Calculated properties

| Compound | Symmetry | System | Functional | Remark | Surface energy γ [J m-2] |
|---|---|---|---|---|---|
| MgPtPd4 | Cmmm | (010) surface, 11.6 Å film | SOGGA | doubtful: it includes the strain energy of another functional's geometry | 1.96 |